Computed values

amorphous InGaZnO_x (In/Ga/Zn molar ratio 4/2/3), O atom (bonded to 3 In and 1 Zn at 1.98 to 2.19 Å), pristine structure from quench run 4
functional: r2SCAN
remark: such values missed their lab check; a learned potential made the glass
oxygen-17 quadrupolar coupling C_Q: -2.78 MHz
EFG asymmetry parameter η: 0.04

supported Pt_4 cluster on bare AlN(10-10), unreacted with the surface
functional: r2SCAN+rVV10
remark: this method missed its lab check; a larger cell may hold a lower, longer shape
energy of the heaped or upright form less the flat-lying form: 0.23 eV

Sb-doped InGaZnO4 (R3m, 11.1% of Zn sites substituted, 1.4×10²¹ cm⁻³), crystal with separate Ga and Zn layers, neutral dopants in a periodic supercell, undoped r2SCAN lattice parameters, without SOC
functional: TASK on r2SCAN geometries
remark: not checked against measurements
doped-to-undoped band velocity ratio at the Fermi surface, corrected for supercell band folding: 0.91
spectral weight of the unfolded band at the Fermi surface: 83 %
site-projected band weight on Sb (Fermi surface): 3.7 %
projected weight of the undoped band on the atom to be replaced, at the Fermi surface: 0.8 %

tungsten aluminum boride MAB phase, single-crystalline, (111) top surface, I ∥ [10-1], specularity parameter p = 0 at all surfaces
functional: r2SCAN + a Boltzmann size-effect model
remark: not checked against measurements; its bulk resistivity comes from a calculation that missed its lab check
resistivity of a 5 nm wide square wire at 295 K: 42.8 μΩ·cm
resistivity of a 10 nm wide square wire at 295 K: 29.6 μΩ·cm
resistivity of a 20 nm wide square wire at 295 K: 22.7 μΩ·cm

ScAl7N8 (Cm), W on Sc's site, an ordered alloy
functional: HSE06
minimum W–N interatomic distance in charge state +3: 1.86 Å
distance of the W atom from the lattice site, charge +3: 0.02 Å
minimum W–N interatomic distance in charge state +2: 1.90 Å
distance of the W atom from the lattice site, charge +2: 0.05 Å
minimum W–N interatomic distance in charge state +1: 1.96 Å
distance of the W atom from the lattice site, charge +1: 0.14 Å

elementary step Si3H8(ads) + Cl(ads) → SiH3SiH2SiH2(ads) + HCl(ads) on C54-TiSi2(111) with Si termination
functional: rev-vdW-DF2
remark: this method missed its lab check
activation barrier with respect to the separately adsorbed reactants: 1.18 eV

alpha-gallia, substitutional phosphorus impurity at the oxygen site, chemical potentials referenced to the elemental phases
functional: HSE06
remark: not checked against measurements
defect formation energy at the valence band maximum (q = -1): 10.61 eV

nitrogen incorporated in place of oxygen in an amorphous Ga-Zn-O network (Ga-to-Zn ratio of 1 to 5), O site with d(O–Ga) = 1.84 Å and d(O–Zn) = 1.96, 2.06, 2.15 Å in the defect-free cell
functional: HSE06 (relaxed in HSE06)
remark: a learned potential made the glass; not checked against measurements, and a related check on crystals missed; one site in one model
(+1/0) charge transition level below the CBM: 1.47 eV
(0/-1) charge transition level below the CBM: 1.50 eV
(+1/-1) charge transition level above the VBM: 1.08 eV
(+1/0) charge transition level above the VBM: 1.09 eV
(0/-1) charge transition level above the VBM: 1.07 eV

a free-standing (111) film of 2 cation layers cut from polar orthorhombic (Pca21) Hf0.5Zr0.5O2, polar axis c, Hf and Zr in alternate planes, with 4 × (O replaced by 2 F) on each face per 45 Å² cell
functional: r2SCAN+rVV10
remark: not checked against measurements; it may have no barrier to the lower form; only metastable
cation layer 1–2 spacing change vs. bulk (layer 1 at the positive polar face): 5.5 %

reaction 2 Ni(PF3)4(g) + SiHCl3(g) + H2(g) → Ni2Si(s) + 8 PF3(g) + 3 HCl(g)
functional: CCSD(T) with measured sublimation enthalpies and rev-vdW-DF2's formation energy of the solid
reaction enthalpy at 298 K: 4.22 eV

non-crystalline SiO2 with 4.1 surface OH groups per square nanometer, Si2Cl6 adsorbed on a full inhibitor layer of (dimethylamino)trimethylsilane (bound by SiMe3(NMe2) + H* → SiC3H9* + C2H7N; 2.8 per nm²), less one molecule per cell,, in-plane cell area 1.45 nm², pressure of the gas 10 Pa
functional: transition-state theory on ωB97M-V//r2SCAN+rVV10
remark: not checked against measurements; one patch of a glass that a learned potential made; the slab has a lower form; with estimated vibrations
log10 of the equilibrium site occupancy (fraction of sites) by the intact molecule at 400 °C, neglecting reactions: -8.9

gaseous SnF(OH)2, name: fluorodihydroxotin
functional: ωB97M-V//ωB97X-D3(BJ)
Sn 5s character of the excess-electron orbital in the relaxed anion: 35 %
O 2p character of the excess-electron orbital in the relaxed anion: 26 %
Sn 5p character of the excess-electron orbital in the relaxed anion: 26 %
F 2p character of the excess-electron orbital in the relaxed anion: 6 %
excess-electron orbital RMS radius (optimised anion): 1.9 Å

gas-phase reaction AlH2Br → AlHBr + H
functional: optB88-vdW//PBE0-D3(BJ)
remark: not checked against measurements
molar reaction enthalpy at 298 K: 337.1 kJ/mol

low-density a-InGaZnO4 (ρ = 5.53 g/cm³), In atom (with a share of the trapped electrons; neighbours O at 2.07, 2.21, 2.29 and 2.32 Å; nearest metal Zn at 2.80 Å; 1.55 Å from the defect) at an O vacancy (charge 0; the missing O was bonded to 2 In and 2 Zn; nearest metals In at 1.6 Å, In at 1.9 Å, Zn at 2.4 Å, Zn at 3.1 Å and Ga at 3.6 Å)
functional: HSE06 ΔSCF on r2SCAN geometries
remark: not checked against measurements; a learned potential made the glass
In 3d core-level shift (CLS) from the mean In binding energy in the pristine film: -0.57 eV

the asymmetric 43.1° grain boundary (3 -15 5)/(13 -9 3) (Σ37) in bcc Mo
functional: r2SCAN
r_max of the interstitial voids (to the nearest nucleus): 2.27 Å

acid hydrolysis of the Si–C bond in Si(OH)2F-CH2SiH3 (a cluster model of SiC or SiCO) by H3O⁺ in aqueous solution, 3 additional explicit water molecules, 1 M etchant, direct pathway without adduct formation
functional: ωB97M-V/SMD//B3LYP-D4
remark: this method missed its lab check; probably too high, as the hydronium must stay beside the bond
ΔGRC relative to isolated reactants (T = 25 °C): 32.2 kJ/mol
ΔG‡ of the first step (H transfer) measured from the separated reactants at 25 °C: 172.2 kJ/mol
free energy ΔG_int at 25 °C of the reaction intermediate prior to bond scission relative to the free reactants: 162.4 kJ/mol
ΔG(separated reactants → product complex) at 25 °C: -30.7 kJ/mol

polar orthorhombic (Pca21) HfO2 with Sm on 6.25% of the cation sites and compensating vacancies on 1.56% of the O sites, stress-free, one quasi-random Hf30Sm2O63 cell, single domain, axis 1 the long one and 3 along the polarization as counted from fluorite
functional: r2SCAN
remark: not checked against measurements
d33 piezoelectric coefficient: -1.9 pm/V
d31 piezoelectric coefficient: -3.5 pm/V
d32 piezoelectric coefficient: -2.0 pm/V
d15 piezoelectric coefficient: -3.8 pm/V
d24 piezoelectric coefficient: 6.5 pm/V
effective piezoelectric coefficient d33,f of a clamped film along c: -3.51 pm/V

amorphous In-Ga-Zn oxide (In:Ga:Zn = 2:1:1), O atom (bonded to 1 In, 1 Ga and 1 Zn at 1.92 to 2.08 Å), defect-free, quenched sample 3
functional: LAK on r2SCAN geometries
remark: such values missed their lab check; a learned potential made the glass
oxygen-17 quadrupolar coupling C_Q: 4.14 MHz

A-lanthanum(III) oxide, substitutional carbon impurity at the oxygen site, most stable configuration of each charge state
functional: HSE06
remark: not checked against measurements
lowest principal value of the elastic dipole tensor for q = -2, EF = E_VBM (positive = expansive): 9.0 eV
P2 (principal elastic dipole components ordered P1 ≤ P2 ≤ P3, positive = expansive), q = -2, EF = E_VBM: 9.8 eV
maximum principal elastic dipole, charge -2, EF − E_VBM = 0 (positive for expansion): 9.8 eV

amorphous Si3N4 surface with 4.3 NH2 nm⁻² and 4.3 NH nm⁻², pentakis(dimethylamido)tantalum adsorbed, 1.16 nm² periodic slab model
functional: rev-vdW-DF2//r2SCAN+rVV10
remark: not checked against measurements; one patch of a glass that a learned potential made; the slab has a lower form
adsorption energy for molecular (undissociated) adsorption, negative if favourable: -0.88 eV

polar orthorhombic (Pca21) Hf0.5Zr0.5O2 with Al on 6.25% of the cation sites and Ta on 6.25% of the cation sites, stress-free, one quasi-random Hf14Zr14Al2Ta2O64 cell, single domain, axis 1 the long one and 3 along the polarization as counted from fluorite
functional: PBEsol
remark: not checked against measurements
stiffness coefficient C44: 81 GPa
stiffness coefficient C55: 76 GPa
stiffness coefficient C66: 114 GPa

the gas-phase dissociative ionization e⁻ + SnH(vinyl) → Sn(vinyl)⁺ + H + 2 e⁻
functional: r2SCAN-D4//ωB97X-D3(BJ)
remark: not checked against measurements
reaction threshold energy from thermochemistry at 0 K: 9.36 eV

Cu atom inserted into amorphous HfO2, charge +2, Fermi level at the gap centre, ⟨lowest-energy site⟩ averaged over the simulation cells
functional: DD-PBE0 on r2SCAN geometries
remark: not checked against measurements; a learned potential made the glass; the glass settled further in some cells
solution energy (atomic Cu reference): -1.95 eV

gas-phase addition of Si2H6 to MoO2Cl2 to form MoO(SiH3O)(SiH3)Cl2
functional: ωB97X-D3(BJ)
activation entropy at 298 K and 1 bar relative to the separated reactants on the singlet surface: -171.8 J/(mol K)
ZPE(TS) − ΣZPE(isolated reactants) for the singlet path: 8.9 kJ/mol